Calculations on Ge DB with Ge_2O backbonding near the GeO2/Ge(001) interface (0.9 Å into the Ge from interface 1, total charge 0, reaction: Ge-H + NH3 → Ge-NH2 + H2) with RPBE (remark: one path at one site in one model; the bonds that change differ from those named; an end point may not be fully relaxed; may include a change elsewhere in the stack; more than one step, with one saddle converged; not checked against measurements) yield an energy of the transition state relative to the neutral passivated site alone and NH3 in the gas of 2.62 eV.
Calculations on an O atom (bonded to 1 In, 1 Ga and 1 Zn; 3.01 Å from the defect) at interstitial H (charge -1; as H on metal; nearest metals Zn at 1.7 Å, Ga at 1.7 Å, Zn at 2.6 Å, Ga at 3.2 Å and In at 3.3 Å) in amorphous 1:1:2 indium-gallium-zinc oxide with r2SCAN (remark: such values missed their lab check; a learned potential made the glass; usually not the lowest form at this charge; includes a lasting rearrangement of the glass) yield a quadrupole coupling C_Q of ¹⁷O of 4.97 MHz and a field-gradient asymmetry η of 0.74.
Calculations on a surface O atom (bonded to 3 Zr, and to Zr of the adsorbate; 1.0 Å below the adsorbate-free surface's top heavy atom; one of 2 alike) beside the adsorbed product of the step O-H* + O-Zr(NMe2)3* → (O)2Zr(NMe2)2* + HNMe2 (earlier: Zr(NMe2)4 binds at O-H and loses NMe2 as HNMe2) on hydroxylated monoclinic ZrO2(-111), with 4.5 bridging OH per nm² (coverage 0.75 per nm²) with r2SCAN ΔSCF on r2SCAN+rVV10 geometries (remark: its lab check passed, but had no case like this; the product may have lower forms) yield a core-level O 1s binding energy (from the vacuum level of the adsorbate-free surface, calibrated to one measured line) of 534.26 eV, a core-level O 1s binding-energy shift (relative to the substrate's own line) of -0.41 eV, an initial-state part of the O 1s shift (relative to the substrate's own line) of -0.28 eV and a final-state (screening) part of the O 1s shift (relative to the substrate's own line) of -0.13 eV.
With transition-state theory on HSE06-D3(BJ)//r2SCAN+rVV10, we obtain for the etch step (*N)2(*NH)SiH + HF(g) + NH3(g) → (*N)(*NH)SiHF + *NH + NH3(g) (HF breaking the Si-N back bond (to *N), with NH3 as the proton's relay) on Si-H/NH-terminated β-Si3N4(0001) at 6.0 and 6.0 nm⁻² respectively (computational cell spanning 1.50 nm² in the surface plane) (remark: r2SCAN+rVV10 missed its lab check on barriers) a log10 of the rate constant of crossing the barrier in s⁻¹ (from the adsorbed state, 25 °C) of -8.2, a log10 of the rate constant of crossing the barrier in s⁻¹ (from the adsorbed state, 250 °C) of 0.0 and a log10 of the rate constant of crossing the barrier in s⁻¹ (from the adsorbed state, 600 °C) of 4.3.
With r2SCAN+rVV10, we obtain for the band of the torsion of OH bonded to Hf (the higher in wavenumber of 2 such; one mode per cell) at the reacting site after the step O-Hf(C5H5)(NMe2)(OH)* + H2O → O-Hf(C5H5)(OH)2* + HNMe2 (earlier: HfCp(NMe2)3 binds at O-H and loses NMe2 as HNMe2, then H2O replaces the grafted group's NMe2 with OH, releasing HNMe2) on α-cristobalite SiO2(101) surface with 4.9 single silanol groups per nm² (cell covering 1.6 square nanometres) (remark: not checked against measurements; the product may have lower forms; less sure, as it couples to atoms that were held) an infrared intensity (per cell, field normal to the surface) of 62 km/mol.
With DD-PBE0 on HSE06 geometries, we obtain for Sc on Al's site next to interstitial N in wurtzite AlN in P63mc (charge +1, spin 1, about Cs symmetry, nucleus: Al with 4 N at 1.86 to 1.90 Å, 4.34 Å from the atom with the most spin, mean of 2 alike) a quadrupole coupling eQVzz/h of ²⁷Al of -3.13 MHz and a net spin on the atom (in its Voronoi cell) of 0.003 electrons.
With binary-encounter-Bethe (BEB) theory on G0W0 levels//ωB97X-D3(BJ), we obtain for gaseous AsHF2 (name: difluoroarsine) (remark: this method missed its lab check) a peak total electron-impact ionization cross section of 5.95 Å².
With HSE06, we obtain for Co on C's site in C in Fd-3m (charge -1, spin 1, about C3v symmetry, nucleus: Co with 4 C at 1.76 Å, part of the defect and with the most spin) a net spin on the atom (in its Voronoi cell) of 1.291 electrons, a net s spin on the atom (in its PAW sphere) of 0.006 electrons, a net p spin on the atom (in its PAW sphere) of 0.232 electrons and a net d spin on the atom (in its PAW sphere) of 1.058 electrons.
Calculations on CH3CH2I* dissociation to CH2CH2I* + H* on Cl/Ru(0001) with 5.9 Cl atoms/nm² (1.02 nm² of surface per periodic cell) with optB88-vdW//rev-vdW-DF2 (remark: the same calculation in rev-vdW-DF2 missed its lab check on clean surfaces' barriers; the barrier may be too high, as the path starts above the reactants' lowest state; the clean surface's value is doubtful) yield an energy of the transition state less that on the clean surface, both relative to the gas of 1.25 eV.
With r2SCAN+rVV10, we obtain for 4-atom Cu cluster on H-covered Si(100)-(2×1), each dimer atom bearing one H (unreacted with the surface) (remark: this method missed its lab check; an atom lies within the surface; rests on an intact structure that is metastable against reacting with the surface; the flat form isn't level) an energy of the heaped or upright form less the flat-lying form of 0.16 eV.
Calculations on Si-site-doped SiGe (F-43m) with 7.3×10²⁰ V atoms per cm³ (3.12% of that sublattice) (ordered alloy, periodic dopants in charge state q = 0, undoped lattice parameters from r2SCAN, w/o SOC) with r2SCAN (remark: not checked against measurements) yield a shift of the valence band edge on doping (aligned at the host's cores) of -0.070 eV, a spectral weight kept by the valence band edge of 87 %, a share of the valence band edge on V of 11 %, a spin splitting of the valence band edge (minority minus majority) of 0.136 eV, a shift of the conduction band edge on doping (aligned at the host's cores) of 0.048 eV and a spectral weight kept by the conduction band edge of 82 %.
Calculations on the dissociation of adsorbed CH2CCHCCH to adsorbed CH2CCHC and CH on Sc/Si-terminated ScSi(010) (c < a < b setting) with RPBE//rev-vdW-DF2 (remark: not checked against measurements) yield a reaction energy (each species adsorbed separately) of 0.33 eV.